Calculated properties

Q: What does HSE06 hybrid DFT give for alpha-Zn3P2 (P42/nmc)?
A: The calculated direct gap Eg^dir is 1.17 eV and the ρ_calc is 4.58 g/cc.
When it is measured, the band gap is 1.5 eV (tetragonal, direct) and the density is 4.55 g/cm³ (288 to 298 K).